Calculated properties

- hexagonal AlTi2C (P63/mmc), interstitial B (B_i) diffusion, highest-energy TS for 3D migration, B coordination: 1 C + 2 Ti: r²SCAN vibrational energy ħω of B in the fixed host (lower of two modes across the path) 87 meV, vibrational energy ħω of B in the fixed host (higher of two modes across the path) 99 meV
- RuAl (Pm-3m), interstitial B, most stable site, B next to 2 Al and 4 Ru: r²SCAN vibrational energy ħω of B in the fixed host (lowest of three modes) 74 meV, vibrational energy ħω of B in the fixed host (middle of three modes) 74 meV, vibrational energy ħω of B in the fixed host (highest of three modes) 112 meV